Simulation summary

## 4H-SiC, complex formed by an interstitial hydrogen atom and vanadium on the silicon site, 4H polytype, charge -1, spin 1/2, on the hexagonal site of Si, about Cs symmetry, nucleus: V with 1 H at 1.66 Å and 4 C at 1.97 to 2.07 Å, part of the defect and with the most spin
HSE06 results
remark: transition-metal guests' couplings missed their lab check; a mean over unlike nuclei or directions; the orbital term is left out, and may be large
isotropic hyperfine constant a_iso of vanadium-51: -71.3 MHz
b(⁵¹V) (A_∥ = a + 2b): -91.8 MHz

## amorphous InGaZnO₄ surface carrying 6.9 × 10¹⁴ OH/cm², band of the O-H stretch of weakly hydrogen-bonded OH bonded to two Zn (one mode per cell) at the reacting site before the step O-H* + O-SiH3* → (O)2SiH2* + H2 (earlier: SiH3(NiPr2) binds at O-H and loses NiPr2 as HNiPr2), supercell cross-section 1.2 nm²
r²SCAN+rVV10 results
remark: such values missed their lab check in r2SCAN+rVV10; one small patch, and a learned potential made the glass
harmonic vibrational frequency: 3694 cm^-1
harmonic frequency with H replaced by D: 2689 cm^-1

## gaseous MgHCl, name: chlorohydridomagnesium
binary-encounter-Bethe (BEB) theory on G0W0 levels//ωB97X-D3(BJ) results
remark: not checked against measurements
ionization rate constant K_iz for Maxwellian electrons at T_e = 2 eV: 2.2e-16 m³/s
ionization rate constant K_iz for Maxwellian electrons at T_e = 3 eV: 1.9e-15 m³/s
ionization rate constant K_iz for Maxwellian electrons at T_e = 5 eV: 1.2e-14 m³/s
ionization rate constant K_iz for Maxwellian electrons at T_e = 10 eV: 5.9e-14 m³/s

## perovskite CaTiO3 with 1 Ga for Ti and 1 Ta for Ti in 8 formula units, lowest arrangement found, stress-free, space group P1, pseudocubic axes a ≤ b ≤ c
PBEsol results
remark: not checked against measurements; the cell is polar, so this may be a frozen ferroelectric's response; includes local shifts around the defects
ionic polarization calculated from formal charges: 3.9 μC/cm2

## Sn diffusion along the coincidence interface of Cu(111) with Ti(0001), matched at 4:3 surface cells, rotated by 30°, Ti strained by -0.6% and -0.6%
r2SCAN results
remark: this method missed its lab check; an idealized interface; may depend on the cell's width
migration barrier of the Sn_Cu–V_Cu complex in the [1̄01] direction: 0.91 eV
migration barrier of the Sn_Cu–V_Cu complex in the [12̄1] direction: 0.91 eV

## a-SiO₂ with 2.1 OSiMe3/nm² and 2.1 OH/nm², C atom (in C7H6O; bonded to H and 2 C; one of 5 alike) of reacted benzaldehyde (turned into C8H9O (with CH3 from the slab, on Si)), coverage = 0.69/nm2
PBEsol ΔSCF on r²SCAN+rVV10 geometries results
remark: not checked against measurements; one small patch, and a learned potential made the glass; the surface is metastable, as it has a lower form; other products may be lower
core-level C 1s binding-energy shift (relative to C bonded to H and 2 C in gaseous benzaldehyde, a mean over 5 such atoms): -1.52 eV

## boundary in a bicrystal of WC-type TaN twinned on (448̄1)
LDA + Landauer transport results
remark: the same calculation in r2SCAN missed its lab check on pure metals' clean boundaries; a lower structure may exist; sensitive to the cell, as the crystal has few channels
specific resistance (resistance × area): 61.2 fΩ m²
1 − T̄ (T̄ = mean electron transmission probability): 74.1 %
Landauer–Büttiker conductance per unit area: 0.01210 ×10¹⁵ S/m²

## Mg-doped GaAlAs₂ (P-4m2, 6.25% of Al sites substituted, 6.8×10²⁰ cm⁻³), atomically ordered alloy, neutral dopants on a regular lattice, r2SCAN cell of the dopant-free crystal, SOC off
LAK on r²SCAN geometries results
remark: the same calculation in HSE06 missed its lab check
Moss–Burstein shift from rigid-band doping of the pure host to the same hole concentration: 0.220 eV
optical effective mass m*_opt (undoped host, rigid bands, same hole concentration): 0.498 m_0
unscreened intraband plasma energy ħω_p of the dopant-free host with the Fermi level rigidly shifted to the same hole density: 1.38 eV

## m-HfO₂(1̄11) fluorinated to 18.3 F atoms/nm², one impact of a neutral 50 eV Kr atom, impinging along the normal, aimed 0.1 Å from the highest Hf, with the line 0.54 Å from an F atom 1.8 Å over the top and 0.10 Å from an Hf atom in the top level, surface at 0 K
r²SCAN molecular dynamics results
remark: not checked against measurements; one trajectory, not a mean
number of original slab bonds still broken between the remaining atoms after relaxation: 4
number of new bonds in the slab between the atoms that remain, after relaxing: 6

## O vacancy near the amorphous SiO₂/β-Ga₂O₃(2̄01) interface, 1.5 Å into the amorphous SiO2 from interface 1, total charge +1, reaction: among the atoms of Si-H-Si, a step that breaks Ga-O, O-Si and Si-H and forms Ga-O, Ga-O and O-H
r²SCAN + harmonic transition-state theory results
remark: one path at one site in one model; a more direct path may be much lower; may include a change elsewhere in the stack; only H's modes are counted; no tunnelling; not checked against measurements
forward kinetic isotope effect, k_H/k_D, at 125 °C: 2.7
forward kinetic isotope effect, k_H/k_D, at 400 °C: 1.9
k_H/k_D for the reverse reaction at 125 °C: 3.8
k_H/k_D for the reverse reaction at 400 °C: 2.2

## amorphous multicomponent oxide with In, Ga and Zn cations in a mole ratio of 2:3:1, O atom (bonded to 3 Ga; 3.23 Å from the defect) at interstitial H (charge +1; as a hydroxyl; nearest metals Ga at 2.4 Å, Ga at 2.5 Å, In at 2.7 Å, Ga at 2.9 Å and Ga at 3.0 Å)
LAK on r²SCAN geometries results
remark: such values missed their lab check; a learned potential made the glass
NQCC C_Q for ¹⁷O: 5.35 MHz

## dissociation of adsorbed N₂H₄ into 2 adsorbed NH₂ on Mo(321) at a Cp precoverage of 2.4 nm⁻², cell cross-section 1.67 nm^2
harmonic transition-state theory on optB88-vdW//rev-vdW-DF2 results
remark: the same calculation in rev-vdW-DF2 missed its lab check on clean surfaces' barriers; the layer has a lower arrangement that the search missed
log10(k_1/s⁻¹), forward step, T = 200 °C: 10.6
log10(k_1/s⁻¹), forward step, T = 300 °C: 11.1
log10(k_1/s⁻¹), forward step, T = 400 °C: 11.4

## the reaction 2 Cu(hfac)(vtms)(g) → Cu(s) + Cu(hfac)2(g) + 2 vtms(g), hfac: hexafluoroacetylacetonate, vtms: vinyltrimethylsilane, SiC5H12
ωB97M-V with measured sublimation enthalpies results
remark: this method missed its lab check
reaction enthalpy ΔH at T = 298 K: 0.63 eV

## amorphous InZnO_x (In/Zn = 1/2), O atom (bonded to 4 Zn; 3.10 Å from the defect) at interstitial H (charge -1; as H on metal; nearest metals Zn at 1.7 Å, In at 2.0 Å, Zn at 2.7 Å, In at 2.8 Å and Zn at 2.9 Å)
r2SCAN results
remark: such values missed their lab check; a learned potential made the glass; usually not the lowest form at this charge; includes a lasting rearrangement of the glass
NQCC C_Q for ¹⁷O: -1.35 MHz
η_Q: 0.42

## gas-phase protolysis Ru(C2H5)Cp(CO)2 + H2O2 → Ru(OOH)Cp(CO)2 + C2H6
transition-state theory with Eckart tunneling on r²SCAN-D4//ωB97X-D3(BJ) results
remark: the same calculation in ωB97M-V missed its lab check on rates
log10 of the high-pressure-limit rate constant (cm³ molecule⁻¹ s⁻¹) at 100 °C: -33.8
log10 of the high-pressure-limit rate constant (cm³ molecule⁻¹ s⁻¹) at 200 °C: -29.7
log10 of the high-pressure-limit rate constant (cm³ molecule⁻¹ s⁻¹) at 300 °C: -27.0
log10 of the high-pressure-limit rate constant (cm³ molecule⁻¹ s⁻¹) at 400 °C: -25.0

## polar orthorhombic (Pca21) HfO2 with Y on 12.5% of the cation sites and compensating vacancies on 3.12% of the O sites, (111) film at 0% biaxial strain, one quasi-random Hf28Y4O62 cell, uniform polarization reversal with oxygen crossing the cation planes, through Pbcm
HSE06 on r²SCAN+rVV10 geometries results
remark: not checked against measurements
ferroelectric switching energy barrier: 206.1 meV per formula unit

## clean h-La₂O₃(0001) surface, ordered monolayer of the carboxylic acid C9H18O2 (R-COOH → RCOO* + H*, R = octyl, H* on a surface anion), grafting density 4.99 molecules/nm², 2 per simulation cell
BEEF-vdW on rev-vdW-DF2 geometries results
remark: this kind of calculation missed its lab check; such changes were mostly too negative; includes a rearrangement of the surface
coating-induced vacuum level shift without band bending: -0.40 eV

## As dangling bond (backed by one As, one Ga and one In) with S in place of the As near the interface of Al₂O₃ on As-terminated In₀.₅Ga₀.₅As(001), 1.3 Å deep in In₀.₅Ga₀.₅As, measured from interface 2, its As-terminated (001) bottom face adjoining Al₂O₃
HSE06 results
remark: one site in one model
M_tot (spin) for charge state -1: 1 Bohr magnetons
shortest bond length of the S atom, to Ga, charge state -1: 2.277 Å
IAO-based partial atomic charge on S at total charge -1: -0.39 e
Hirshfeld spin on the main spin-bearing atom, As, q = -1: 0.64 Bohr magnetons

## amorphous InGaO_x (In/Ga = 2/1), O atom (neighbours Ga at 1.95 Å (which has 5 O), In at 2.11 Å (6 O), In at 2.22 Å (6 O), In at 2.26 Å (6 O); 2.74 Å from the defect) at interstitial H (charge -1; as H on metal; nearest metals In at 1.9 Å, In at 1.9 Å, Ga at 2.6 Å, In at 3.2 Å and Ga at 3.3 Å)
LAK on r²SCAN geometries results
remark: such values missed their lab check; a learned potential made the glass; usually not the lowest form at this charge; includes a lasting rearrangement of the glass; the sign means little, as η is near 1
NQCC C_Q for ¹⁷O: 1.83 MHz
η_Q: 0.99

## the reaction NiCp(NO)(g) + 2 SiH4(g) → NiSi2(s) + CpH(g) + H2(g) + NH3(g) + H2O(g)
CCSD(T) with measured sublimation enthalpies and rev-vdW-DF2's formation energy of the solid results
reaction enthalpy ΔH at T = 298 K: -4.75 eV

## Sn on Nb's site in amorphous Ni60Nb40, mean over sites
PBEsol on r²SCAN geometries results
remark: not checked against measurements; a learned potential made the glass; only 2 sites gave a value; sites were chosen for an easy hop of the host's atom
vacancy-mediated migration barrier into an adjacent Nb vacancy: 0.42 eV

## C on Si's site near the interface of nitrided SiO2 on the polar faces of 4H-SiC, 3.2 Å into the 4H-SiC from interface 1, the Si face, (0001), of 4H-SiC against nitrided SiO2, at a site bonded to 4 C
TASK results
remark: one site in one model; the same calculation in HSE06 missed its lab check
ε(+1/0) − E_VBM, 4H-SiC: 0.34 eV
ε(0/-1) − E_VBM, 4H-SiC: 2.21 eV

## a 5-layer stack of BN in Ab Bc Ab Bc Cb stacking, sites lettered from the bottom, anions in capitals
optB86b-vdW results
remark: not checked against measurements; this method probably binds layers somewhat too strongly
interlayer binding energy per van der Waals gap: 25.49 meV/Å²

## hydroxylated bixbyite In₂O₃(111) surface with 3.4 bridging OH groups per nm², surface In atom (bonded to 5 O, and to N of the adsorbate; 1.7 Å below the adsorbate-free surface's top heavy atom; one of 3 alike) beside the adsorbed product of the step OH* + N2H4 → NHNH2* + H2O, coverage = 0.56/nm2
HSE06 ΔSCF on r²SCAN+rVV10 geometries results
remark: its calibration, in a metal, may not carry over; the product may have lower forms
In 3d5/2 core-level binding energy (CLBE, from the surface's pre-adsorption vacuum level, aligned to one measured peak): 448.58 eV